Calculated properties

NaCrSe2 (R-3m, rhombohedral), uniaxial strain ∥ [1-100]: +1.5%, transverse dimensions constant by DFT (LDA) (remark: doubtful) -> directional harmonic mean hole mass ⟨1/mh*⟩⁻¹ 2.782 m₀
Ga2TeSe (P63mc, hexagonal) by vdW-DF-C09 -> directional harmonic mean hole mass ⟨1/mh*⟩⁻¹ 0.140 m₀
GeSi3O8 (C2/m, monoclinic), +2% isotropic strain within the (010) plane by DFT-r2SCAN -> directional harmonic mean hole mass ⟨1/mh*⟩⁻¹ 1.342 m₀, average in-plane stress (tensile positive) 9.078 GPa
Al3PAs2 (P3m1, trigonal) by DFT-PBE -> directional harmonic mean hole mass ⟨1/mh*⟩⁻¹ 0.276 m₀
InGaSTe (Pmn21, orthorhombic), uniaxial strain ∥ [100]: +1.5% by DFT-PBEsol -> directional harmonic mean hole mass ⟨1/mh*⟩⁻¹ 0.378 m₀, strain energy per atom 0.995 meV/atom, longitudinal stress in uniaxial tension (+) or compression (−) 0.869 GPa
In2GaAlS6 (Cm) by DFT-PBE (remark: doubtful) -> directional harmonic mean hole mass ⟨1/mh*⟩⁻¹ 0.701 m₀
CdSe5 (Pmn21, orthorhombic) by DFT (LDA) -> directional harmonic mean hole mass ⟨1/mh*⟩⁻¹ 0.692 m₀
lanarkite-type dilead molybdate, uniaxial strain ∥ [010]: +1% by DFT-r2SCAN -> directional harmonic mean hole mass ⟨1/mh*⟩⁻¹ 2.152 m₀, strain energy per atom 0.243 meV/atom, longitudinal stress in uniaxial tension (+) or compression (−) 0.613 GPa